Calculated properties

| crystal | symmetry | case | theory | remark | result |
|---|---|---|---|---|---|
| 3C-SiC | - | Si-site Mo | DD-RSH-CAM | less sure for a partly filled d or f shell | (+/2+) level relative to the valence band maximum 0.73 eV; (+/2+) level's depth below the conduction band minimum 1.71 eV; (0/+) level relative to the valence band maximum 1.33 eV; (0/+) level's depth below the conduction band minimum 1.12 eV |
| monoclinic HfO2 | P21/c | Sc on Hf's site next to interstitial H, net spin 1 μB at charge +1 and 0 μB at charge 0 | HSE06 | the host itself traps this carrier about as well | (0/+) level relative to the valence band maximum 0.34 eV; (0/+) level's depth below the conduction band minimum 5.38 eV |